Simulation summary

* PdPtNi4B2 (Amm2): r²SCAN+rVV10 near-Fermi-level density of states (DOS, window half-width ≈ 0.2 eV) 0.629 states/eV per atom
* Ni7Ge (P-6m2), +1.2% biaxial strain in the (0001) plane: HISS (remark: doubtful: the cell isn't fully relaxed) near-Fermi-level density of states (DOS, window half-width ≈ 0.2 eV) 0.211 states/eV per atom, DOS spin polarization near E_F -1.28 %, maximum spin magnetic moment on a single atom 0.846 Bohr magnetons, ΔE vs. the undeformed cell -78.31 meV atom⁻¹, ⟨σ_∥⟩ (tension positive) 4.585 GPa
* Hf8V (I4/mmm): r2SCAN near-Fermi-level density of states (DOS, window half-width ≈ 0.2 eV) 1.465 states/eV per atom
* Ta4Mo3Ir (Pmmm), +2.4% biaxial strain in the (001) plane: r2SCAN near-Fermi-level density of states (DOS, window half-width ≈ 0.2 eV) 0.549 states/eV per atom, ΔE vs. the undeformed cell 20.79 meV atom⁻¹, ⟨σ_∥⟩ (tension positive) 8.007 GPa
* La3Pd2 (I4/mmm), on the lattice of La3Cu2: r2SCAN near-Fermi-level density of states (DOS, window half-width ≈ 0.2 eV) 1.175 states/eV per atom
* FeSi (iron monosilicide) (P2_1/c): r²SCAN+rVV10 near-Fermi-level density of states (DOS, window half-width ≈ 0.2 eV) 0.491 states/eV per atom, DOS spin polarization near E_F -80.43 %, maximum spin magnetic moment on a single atom 1.119 Bohr magnetons
* Mg2ScCrO6 (C2/m): PBEsol near-Fermi-level density of states (DOS, window half-width ≈ 0.2 eV) 0.297 states/eV per atom, DOS spin polarization near E_F 100 %, maximum spin magnetic moment on a single atom 1.117 Bohr magnetons
* VTiAs2 (Pmc2_1): optB86b-vdW near-Fermi-level density of states (DOS, window half-width ≈ 0.2 eV) 0.893 states/eV per atom
* FeMn2Si2 (Immm), on the lattice of FeTi2Si2: HSE06 near-Fermi-level density of states (DOS, window half-width ≈ 0.2 eV) 0.385 states/eV per atom, DOS spin polarization near E_F -27.75 %, maximum spin magnetic moment on a single atom 3.913 Bohr magnetons
* MnFe3PdNi3 (Imm2): PBEsol near-Fermi-level density of states (DOS, window half-width ≈ 0.2 eV) 0.906 states/eV per atom, DOS spin polarization near E_F -26.77 %, maximum spin magnetic moment on a single atom 2.940 Bohr magnetons
* β-PtAl: PBEsol (remark: doubtful: the average over energy may be far from the value at the Fermi level itself, and can even change the other way) near-Fermi-level density of states (DOS, window half-width ≈ 0.2 eV) 0.334 states/eV per atom
* Y4Ag3Zn (P4/mmm): r2SCAN near-Fermi-level density of states (DOS, window half-width ≈ 0.2 eV) 0.636 states/eV per atom
* CuZrP2 (P4/nmm): r2SCAN near-Fermi-level density of states (DOS, window half-width ≈ 0.2 eV) 0.310 states/eV per atom
* Ba2SnP2 (Immm): OFR2 near-Fermi-level density of states (DOS, window half-width ≈ 0.2 eV) 0.220 states/eV per atom
* KRuO3 (R-3): PBEsol (remark: doubtful: the average over energy may be far from the value at the Fermi level itself, and can even change the other way) near-Fermi-level density of states (DOS, window half-width ≈ 0.2 eV) 0.620 states/eV per atom
* Au (Fm-3m), +1.5% biaxial strain in the (111) plane: LDA near-Fermi-level density of states (DOS, window half-width ≈ 0.2 eV) 0.281 states/eV per atom, average v_F 13.46 10⁵ m/s, ⟨σ_∥⟩ (tension positive) 2.476 GPa